DFT results

Compound	Space group	Theory	Remark	Result
BiCuMo2O8	P1, #1	r2SCAN meta-GGA	signs depend on the cell's orientation	piezoelectric strain coefficient (d11) 0.7 pC/N; piezoelectric strain coefficient (d12) 3.5 pC/N; piezoelectric strain coefficient (d13) -8.2 pC/N; piezoelectric strain coefficient (d14) -1.3 pC/N; piezoelectric strain coefficient (d15) -13.0 pC/N; piezoelectric strain coefficient (d16) -3.6 pC/N
Zn2SiS4	I-42m	r2SCAN meta-GGA	signs depend on the cell's orientation	piezoelectric strain coefficient (d14) 2.5 pC/N; piezoelectric strain coefficient (d36) 5.3 pC/N
Ba5Ga4Se10	Fmm2, #42	r2SCAN+rVV10 and r2SCAN	signs depend on the cell's orientation	piezoelectric strain coefficient (d15) -3.1 pC/N; piezoelectric strain coefficient (d24) 8.6 pC/N; piezoelectric strain coefficient (d31) -2.9 pC/N; piezoelectric strain coefficient (d32) -1.3 pC/N; piezoelectric strain coefficient (d33) 13.2 pC/N
S4I2O15	P1	r2SCAN+rVV10 and r2SCAN	signs depend on the cell's orientation	piezoelectric strain coefficient (d21) 2.9 pC/N; piezoelectric strain coefficient (d22) -1.1 pC/N; piezoelectric strain coefficient (d23) -2.1 pC/N; piezoelectric strain coefficient (d24) 2.0 pC/N; piezoelectric strain coefficient (d25) -6.5 pC/N; piezoelectric strain coefficient (d26) -4.9 pC/N
Ba3Sn2	P43212, #96	r2SCAN meta-GGA	signs depend on the cell's orientation	piezoelectric strain coefficient (d14) -8.5 pC/N
CdBe2Se3	Fdd2, #43	r2SCAN meta-GGA	signs depend on the cell's orientation	piezoelectric strain coefficient (d15) 1.4 pC/N; piezoelectric strain coefficient (d24) 0.0 pC/N; piezoelectric strain coefficient (d31) 0.2 pC/N; piezoelectric strain coefficient (d32) -0.4 pC/N; piezoelectric strain coefficient (d33) 0.2 pC/N
Hg3AsSe4I	P63mc, #186	r2SCAN+rVV10 and r2SCAN	signs depend on the cell's orientation	piezoelectric strain coefficient (d15) -6.0 pC/N; piezoelectric strain coefficient (d31) -1.9 pC/N; piezoelectric strain coefficient (d33) 9.5 pC/N
Hf2TiPt4Sb4	I-42m, #121	r2SCAN meta-GGA	signs depend on the cell's orientation	piezoelectric strain coefficient (d14) -1.4 pC/N; piezoelectric strain coefficient (d36) -0.4 pC/N
cinnabar (HgS)	P3221, #154	r2SCAN+rVV10 and r2SCAN	signs depend on the cell's orientation	piezoelectric strain coefficient (d11) 17.7 pC/N; piezoelectric strain coefficient (d14) -27.6 pC/N
La3Si6N11	P4bm	r2SCAN meta-GGA	signs depend on the cell's orientation	piezoelectric strain coefficient (d15) -5.9 pC/N; piezoelectric strain coefficient (d31) 0.4 pC/N; piezoelectric strain coefficient (d33) -6.4 pC/N
LaVN3	P1, #1	r2SCAN meta-GGA	signs depend on the cell's orientation	piezoelectric strain coefficient (d31) -2.8 pC/N; piezoelectric strain coefficient (d32) 1.0 pC/N; piezoelectric strain coefficient (d33) -10.9 pC/N; piezoelectric strain coefficient (d34) 19.1 pC/N; piezoelectric strain coefficient (d35) 10.5 pC/N; piezoelectric strain coefficient (d36) -4.9 pC/N
α-quartz-type GaAsO4	P3121	r2SCAN meta-GGA	signs depend on the cell's orientation	piezoelectric strain coefficient (d11) 7.4 pC/N; piezoelectric strain coefficient (d14) 6.0 pC/N